First-principles data

crystal	space group	theory	heat of formation [eV/atom]
Au₃Co₃Sb₂	P4mm	PET-OMat-S (machine-learned potential)	0.2